DFT results

formula  symmetry  case  method  result
TiRuRhGe  F-43m, No. 216  -  r²SCAN  density of states within about 0.2 eV of the Fermi level 1.237 states/eV per atom; mean Fermi velocity 1.759 10⁵ m/s
HfVGa  Imma, No. 74  -  PBEsol  density of states within about 0.2 eV of the Fermi level 0.920 states/eV per atom; shear modulus (Hill average) 81.46 GPa; Young's modulus (Hill average) 206.9 GPa; Drude plasma energy (mean over directions) 3.247 eV; resistivity times mean free path, ρλ (mean over directions) 13.21 10⁻¹⁶ Ω m²; Poisson's ratio (Hill average) 0.270
ZrTa₂C₂  Immm, No. 71  -  SG4  density of states within about 0.2 eV of the Fermi level 0.316 states/eV per atom
Hf2TiCN2  I4/mmm  on the lattice of Hf2ZrCN2  r²SCAN  density of states within about 0.2 eV of the Fermi level 0.292 states/eV per atom; Drude plasma energy (mean over directions) 5.814 eV; Drude plasma energy (in the basal plane) 6.707 eV; Drude plasma energy (along c) 3.381 eV; resistivity times mean free path, ρλ (mean over directions) 11.02 10⁻¹⁶ Ω m²; resistivity times mean free path, ρλ (in the basal plane) 8.645 10⁻¹⁶ Ω m²
TaIrRhNi  Pmmm, No. 47  on the lattice of HfIrRhNi  mBEEF  density of states within about 0.2 eV of the Fermi level 0.413 states/eV per atom; mean Fermi velocity 3.993 10⁵ m/s; spin polarisation near the Fermi level -35.93 %; largest spin moment on one atom 0.498 μB
TaNbSi₂As₂  P4mm, No. 99  -  MS1  density of states within about 0.2 eV of the Fermi level 0.221 states/eV per atom
LaBiRuAlO₆  R3, No. 146  -  TPSS  density of states within about 0.2 eV of the Fermi level 0.415 states/eV per atom; spin polarisation near the Fermi level -95.19 %; largest spin moment on one atom 0.717 μB
Nb₂Ni  I4/mcm, No. 140  -  vdW-DF3-opt2  density of states within about 0.2 eV of the Fermi level 1.218 states/eV per atom